First-principles data

Within CCSD(T)//ωB97X-D3(BJ), the gas-phase dissociative ionization e⁻ + SiMe3(nPr) → SiMe2(nPr) + CH3⁺ + 2 e⁻ (remark: not checked against measurements) is found to have a thermochemical threshold energy at 0 K of 13.76 eV.